First-principles data

compound  system  method  remark  initial-state O 1s binding-energy shift (relative to its element's mean in the defect-free film) [eV]  initial-state O 1s binding-energy shift (relative to the same atom without the defect) [eV]
InGaZnO4 with an amorphous structure  O atom (bonded to 1 In and 2 Ga; to 1 In, 2 Ga and 1 Zn without the defect; 2.96 Å from the defect) at an O vacancy (charge 0; the missing O was bonded to 1 In, 1 Ga and 1 Zn; nearest metals Zn at 1.7 Å, Ga at 1.7 Å, In at 2.5 Å, Ga at 2.6 Å and In at 2.9 Å)  DFT-r2SCAN  not checked against measurements; a learned potential made the glass; includes a lasting rearrangement of the glass; with the core hole its sign may differ  -0.07  -0.29